Simulation summary

Compound  System  Functional  Remark  Result
Si(111) capped by a monolayer of H, one on each topmost Si  etch step H2O2(g) → H2O (near the surface, with no covalent bond to it) + O (on its neighbour Si and the site's own Si), with the surface's Si-Si (the named bond) parted (the first reaction of H2O2 near the Si-Si back bond of (*Si)2SiF2; once the site has reacted with 1 HF), 1.15 nm² surface cell  HSE06-D3(BJ)//r2SCAN+rVV10  not checked against measurements  E_ads of the reactant prior to reaction (more negative = stronger binding) -0.27 eV; reaction energy from the separated reactants to the product -5.15 eV
α-cristobalite SiO2(101) with 4.9 single Si-OH groups per nm²  reaction O-Sn(NMe2)3* + NH3 → O-Sn(NH2)(NMe2)2* + HNMe2 (co-reactant's ligand exchange; following O-H* + Sn(NMe2)4 → O-Sn(NMe2)3* + HNMe2; the grafted Sn is bonded to one O of the surface), 1.63 nm² surface cell  ωB97M-V//r2SCAN+rVV10 with a CCSD(T) cluster correction  not checked against measurements  adsorption energy before reaction, E(adsorbed) − E(separated) -0.68 eV; net reaction energy including product desorption, from separated reactants to separated products 0.05 eV; energy change from separated reactants to products still adsorbed on the surface -0.82 eV; energy cost of desorbing the gaseous product from the surface 0.87 eV